When the reaction Mo(CO)6 → Mo(CO)5* + CO on F/NH-terminated amorphous Si$_{3}$N$_{4}$ (4.3 F nm⁻², 4.3 NH nm⁻²) (1.16 nm² supercell) is calculated with HSE06-D3(BJ)//r²SCAN+rVV10 (remark: r2SCAN+rVV10 missed its lab check on barriers; its edge-sharing tetrahedra may be unusually reactive; one patch of a glass that a learned potential made; the slab has a lower form), the transition-state energy relative to the adsorbed state is 1.31 eV and the TS energy relative to separated reactants is 0.61 eV. When the reaction AsH3(g) → AsH2* + H* (dissociative adsorption) at the two atoms of one dimer (bare Ge and bare Ge) on clean Si(001)-(2×1) with the top three layers replaced by Ge (2.36 nm² surface cell) is calculated with rev-vdW-DF2//r²SCAN+rVV10 (remark: r2SCAN+rVV10 missed its lab check on barriers), the forward reaction barrier from the adsorbed state is 0.79 eV, the transition state energy with respect to the isolated reactants is 0.17 eV and the activation energy of the reverse reaction is 1.53 eV. When the reaction O-H* + Hf(NMe2)4 → O-Hf(NMe2)3* + HNMe2 (Hf(NMe2)4 = tetrakis(dimethylamido)hafnium) at a full inhibitor layer of ethanol (bound by EtOH + OH* → C2H5O* + H2O; 3.4 per nm²), less one molecule per cell, on amorphous MoO$_{3}$ with 4.1 × 10¹⁴ OH/cm² (model of Mo native oxide) (1.46 nm² supercell) is calculated with rev-vdW-DF2//r²SCAN+rVV10 (remark: not checked against measurements; a structure isn't fully relaxed; from a constrained structure, not a true saddle; its electronic state is in doubt; may be too low, as electrons probably enter the slab's coarsely sampled conduction band; one patch of a glass that a learned potential made; the true top may be higher), the transition-state energy relative to the adsorbed state is 0.15 eV. We ran HSE06-D3(BJ)//r²SCAN+rVV10 on the reaction O-H* + SiH2(NHtBu)2 → O-SiH(NHtBu)2* + H2 (first ligand exchange) on α-cristobalite SiO$_{2}$(101) surface with 4.9 single silanol groups/nm² (1.63 nm² supercell) (remark: r2SCAN+rVV10 missed its lab check on barriers) and found that its barrier height ΔE‡ referenced to the adsorbed reactant state is 1.55 eV, its E$_{TS}$ relative to the separated reactants is 0.31 eV, its reverse barrier height measured from the adsorbed product state is 2.45 eV and its overall ΔE‡ including the desorption step (greatest rise from any state to any that follows it) is 1.55 eV. When the reaction O-H* + AlCl3 → O-AlCl2* + HCl (first ligand exchange) on 2×1-reconstructed silicon (100) surface with each dimer capped by one OH and one H, every OH at the same end along the row (1.18 nm² supercell) is calculated with HSE06-D3(BJ)//r²SCAN+rVV10 with a ωB97M-V cluster correction (remark: r2SCAN+rVV10 missed its lab check on barriers), the barrier height ΔE‡ referenced to the adsorbed reactant state is 1.02 eV, the E$_{TS}$ relative to the separated reactants is -1.06 eV and the reverse barrier height measured from the adsorbed product state is 0.60 eV. When the reaction SiCl2(g) → SiCl2* (addition to dangling bonds; the Si atom bridges the two sites) at an atom of a step's edge and the lower terrace's nearest (bare Si and bare C) on stepped (000-1) surface of 4H-SiC (bilayer step height), all other surface sites capped by H (2.62 nm² surface cell) is calculated with RPBE//r²SCAN+rVV10 (remark: r2SCAN+rVV10 missed its lab check on barriers; a barrierless path may exist), the forward reaction barrier from the adsorbed state is 0.06 eV, the transition state energy with respect to the isolated reactants is -0.68 eV and the activation energy of the reverse reaction is 2.19 eV. We ran rev-vdW-DF2//r²SCAN+rVV10 on the reaction C4H7O* → C3H7* + CO* at a full inhibitor layer of butanoic acid (bound by nPrCOOH → C4H7O* + O* + ½ H2; 4.0 per nm²) on clean (110) facet of W (1.48 nm² supercell) (remark: r2SCAN+rVV10 missed its lab check on layers' densities and losses) and found that its activation energy barrier is 1.75 eV. We ran HSE06-D3(BJ)//r²SCAN+rVV10 on the etch step *NH + HBr(g) → Br (on 1 Al) + *NH-H (HBr splitting its H-Br bond; once the site has reacted with 1 HBr) on clean AlN(10-10) (0.93 nm² surface cell) (remark: not checked against measurements) and found that its ΔE‡ relative to the adsorbed reactants is 0.38 eV, its barrier height relative to the separated reactants is -0.41 eV and its reverse barrier height is 2.03 eV.